r2SCAN with HSE06 band edges gives a Ge vacancy (V_{Ge}) in ilmenite-type zinc metagermanate a transition level above valence band (-3/-4) of 3.08 eV and a transition level below conduction band (-3/-4) of 1.33 eV.